{"formula": "Ca2WO5", "sg": "P2_1/c", "xc": "r2SCAN+rVV10", "bulk modulus [GPa]": 128}